Computed values

Within HSE, CaHg [Cmcm] is found to have a density of electronic states g(E) within roughly 0.2 eV on either side of the Fermi level of 0.590 states/eV per atom and a mean magnitude of the group velocity on the Fermi surface of 5.588 10⁵ m/s.